Within PBEsol, 3C-carborundum in F-43m (remark: doubtful: it includes the strain energy of another functional's geometry) is found to have a formation energy of -0.27 eV/atom. Experiment gives it a formation enthalpy of -62.7 kJ/mol (3C, 298 K).
A nanosheet of tungsten telluride (WTe2) (keeping the SnTe2 lattice) was studied in MS2 (remark: doubtful: the average over energy may be far from the value at the Fermi level itself, and can even change the other way), where its density of states within about 0.2 eV of the Fermi level equals 0.941 states/eV per atom.